DFT results

reaction AlH3(N(CH3)3)* → AlH3* + N(CH3)3* on Al-terminated Al3Ti(110) precovered with 17.9 Ti per nm², 1.4 nm² cell | rev-vdW-DF2 (remark: the surface itself rearranges; the program warned about an electronic state; further bonds break past the saddle) | Al-N distance in the transition state (breaking bond) 3.67 Å | magnitude of the transition state's imaginary frequency (rigid slab) 46 cm-1 | net Bader charge on the adsorbate in the transition state -1.70 e | zero-point correction to the forward barrier -0.09 eV
reaction Al(N(CH3)2)3* → Al(N(CH3)2)2* + N(CH3)2* on Al/Sc-terminated Al3Sc(111) precovered with 2.0 acac per nm², 2.03 nm² cell, acac: acetylacetonate | rev-vdW-DF2 | Al-N distance in the transition state (breaking bond) 2.90 Å | magnitude of the transition state's imaginary frequency (rigid slab) 164 cm-1 | net Bader charge on the adsorbate in the transition state -1.27 e | zero-point correction to the forward barrier -0.03 eV
the reaction Al(N(CH3)2)3* → Al(N(CH3)2)2* + N(CH3)2* on Al/Ni-terminated NiAl(110) precovered with 1.2 iPr-amd per nm², 1.64 nm² cell, iPr-amd: N,N'-diisopropylacetamidinate | rev-vdW-DF2 | Al-N distance in the transition state (breaking bond) 3.15 Å | magnitude of the transition state's imaginary frequency (rigid slab) 102 cm-1 | net Bader charge on the adsorbate in the transition state -0.40 e | zero-point correction to the forward barrier -0.03 eV